Calculated properties

Compound & Symmetry & Case & Functional & Remark & Result \\
\hline
CdZnBr$_{4}$ & P2/m & at the lattice parameters of MgZnBr$_{4}$ & rev-vdW-DF2 & - & calculated smallest direct gap 2.900 eV \\
PNbO$_{4}$ & Cmcm & - & SevenNet-0 (machine-learned potential) & without LO-TO splitting & top optical phonon 963 cm⁻¹ \\
alumina (Al$_{2}$O$_{3}$) & R3m & (0001) biaxial strain, ε = -3% & r2SCAN & - & hole mass (harmonic mean over directions) 0.811 m_e; energy relative to the unstrained cell 34.46 meV/atom; mean in-plane stress, positive in tension -21.39 GPa \\
Li$_{2}$TaNbO$_{6}$ & P4mm & - & PBE & doubtful & hole mass (harmonic mean over directions) 1.721 m_e \\